{"compound": "bare (001)-oriented monoclinic HfO2 surface", "system": "ordered monolayer of the alcohol C8H18O (R-OH → RO* + H*, R = octyl, H* on a surface anion)", "method": "r2SCAN+rVV10 on rev-vdW-DF2 geometries", "remark": "not checked against measurements; a small difference, which magnifies errors", "reaction energy ΔE_r per molecule inserted into the monolayer (from 2.53 to 3.79 molecules/nm², negative if downhill) [eV]": -2.8}
{"compound": "bare Cu(111)", "system": "inhibitor layer of methanethiol (bound by MeSH → CH3S* + ½ H2), 1.48 nm² cell", "method": "r2SCAN+rVV10", "remark": "this method missed its lab check on layers' densities and losses", "ΔE_rxn per added molecule, 0 → 0.7 nm⁻² [eV]": -1.26, "ΔE_rxn per added molecule, 0.7 → 1.3 nm⁻² [eV]": -1.29, "ΔE_rxn per added molecule, 1.3 → 2 nm⁻² [eV]": -1.31, "ΔE_rxn per added molecule, 2 → 2.7 nm⁻² [eV]": -1.26, "ΔE_rxn per added molecule, 2.7 → 3.4 nm⁻² [eV]": -1.29, "ΔE_rxn per added molecule, 3.4 → 4 nm⁻² [eV]": -1.28}
{"compound": "hydroxylated (0001) surface of α-Al2O3 with a bridging OH coverage of 15.3 per nm²", "system": "ordered monolayer of the aminosilane C6H17NSi (O-H* + R-SiMe2(NMe2) → O-SiMe2R* + HNMe2, R = ethyl)", "method": "rev-vdW-DF2", "remark": "not checked against measurements; a small difference, which magnifies errors", "reaction energy ΔE_r per molecule inserted into the monolayer (from 2.04 to 2.56 molecules/nm², negative if downhill) [eV]": -0.6, "reaction energy ΔE_r per molecule inserted into the monolayer (from 2.56 to 3.41 molecules/nm², negative if downhill) [eV]": 2.7}
{"compound": "bare monoclinic WO3(001)", "system": "ordered monolayer of the sulfonic acid C4H10O3S (R-SO3H → RSO3* + H*, R = butyl, H* on a surface anion)", "method": "optB88-vdW on rev-vdW-DF2 geometries", "remark": "not checked against measurements; a small difference, which magnifies errors; at one density or more, protons moved, so the layer isn't quite the equation's product", "reaction energy ΔE_r per molecule inserted into the monolayer (from 1.84 to 3.69 molecules/nm², negative if downhill) [eV]": -1.7}
{"compound": "pristine Ru(0001)", "system": "inhibitor layer of butylphosphonic acid (bound by BuPO3H2 → PC4H10O3* + ½ H2), 1.57 nm² surface unit cell", "method": "rev-vdW-DF2//r2SCAN+rVV10", "remark": "r2SCAN+rVV10 missed its lab check on layers' densities and losses", "ΔE_rxn per added molecule, 0 → 0.6 nm⁻² [eV]": -1.89, "ΔE_rxn per added molecule, 0.6 → 1.3 nm⁻² [eV]": -2.52, "ΔE_rxn per added molecule, 1.3 → 1.9 nm⁻² [eV]": -2.36, "ΔE_rxn per added molecule, 1.9 → 2.5 nm⁻² [eV]": -1.95, "ΔE_rxn per added molecule, 2.5 → 3.2 nm⁻² [eV]": -2.23, "ΔE_rxn per added molecule, 3.2 → 3.8 nm⁻² [eV]": -2.28}
{"compound": "pristine Mo(110)", "system": "inhibitor layer of C6H6 (bound by C6H6 → C6H5* + ½ H2), 1.54 nm² surface unit cell", "method": "r2SCAN+rVV10", "remark": "this method missed its lab check on layers' densities and losses", "ΔE_rxn per added molecule, 0 → 0.7 nm⁻² [eV]": -1.99, "ΔE_rxn per added molecule, 0.7 → 1.3 nm⁻² [eV]": -2.02, "ΔE_rxn per added molecule, 1.3 → 2 nm⁻² [eV]": -1.69, "ΔE_rxn per added molecule, 2 → 2.6 nm⁻² [eV]": -1.66, "ΔE_rxn per added molecule, 2.6 → 3.3 nm⁻² [eV]": 1.02}
{"compound": "clean tungsten (110) surface", "system": "ordered monolayer of the thiol C6H6S (R-SH → RS* + ½ H2, R = phenyl)", "method": "rev-vdW-DF2", "remark": "not checked against measurements; a small difference, which magnifies errors", "reaction energy ΔE_r per molecule inserted into the monolayer (from 3.54 to 4.04 molecules/nm², negative if downhill) [eV]": -1.9, "reaction energy ΔE_r per molecule inserted into the monolayer (from 4.04 to 4.72 molecules/nm², negative if downhill) [eV]": -2.8}
{"compound": "amorphous SiO2 with 4.1 OH/nm²", "system": "inhibitor layer of 1,3-diisopropylimidazol-2-ylidene (bound by IiPr + H* → C9H17N2*), 1.45 nm² surface unit cell", "method": "optB88-vdW//r2SCAN+rVV10", "remark": "r2SCAN+rVV10 missed its lab check on layers' densities and losses; one more molecule would fit; one patch of a glass that a learned potential made; the slab has a lower form", "ΔE_rxn per added molecule, 0 → 0.7 nm⁻² [eV]": -2.82, "ΔE_rxn per added molecule, 0.7 → 1.4 nm⁻² [eV]": -2.06}
{"compound": "beta-Si3N4 (0001) with 6.0 OH and 6.0 NH groups per nm²", "system": "inhibitor layer of trimethoxy(propyl)silane (bound by Si(nPr)(OMe)3 + H* → SiC5H13O2* + CH4O), 1.50 nm² surface unit cell", "method": "rev-vdW-DF2//r2SCAN+rVV10", "remark": "r2SCAN+rVV10 missed its lab check on layers' densities and losses; the slab has a lower form; this layer may not form", "ΔE_rxn per added molecule, 0 → 0.7 nm⁻² [eV]": -0.72, "ΔE_rxn per added molecule, 0.7 → 1.3 nm⁻² [eV]": -0.71, "ΔE_rxn per added molecule, 1.3 → 2 nm⁻² [eV]": -0.68, "ΔE_rxn per added molecule, 2 → 2.7 nm⁻² [eV]": 0.31}
{"compound": "bare TiN(100) surface", "system": "inhibitor layer of butylsilane (bound by SiH3(nBu) → SiC4H11* + ½ H2), 1.78 nm² surface unit cell", "method": "rev-vdW-DF2//r2SCAN+rVV10", "remark": "r2SCAN+rVV10 missed its lab check on layers' densities and losses", "ΔE_rxn per added molecule, 0 → 0.6 nm⁻² [eV]": -0.56, "ΔE_rxn per added molecule, 0.6 → 1.1 nm⁻² [eV]": -0.70, "ΔE_rxn per added molecule, 1.1 → 1.7 nm⁻² [eV]": -0.78, "ΔE_rxn per added molecule, 1.7 → 2.2 nm⁻² [eV]": -0.70}
{"compound": "clean gold (111) surface", "system": "ordered monolayer of the thiol C8H18S (R-SH → RS* + ½ H2, R = octyl)", "method": "rev-vdW-DF2", "remark": "not checked against measurements; without the metal adatoms that real thiolates bind; without the herringbone reconstruction; a small difference, which magnifies errors", "reaction energy ΔE_r per molecule inserted into the monolayer (from 3.92 to 4.58 molecules/nm², negative if downhill) [eV]": -1.2, "reaction energy ΔE_r per molecule inserted into the monolayer (from 4.58 to 5.49 molecules/nm², negative if downhill) [eV]": -0.3}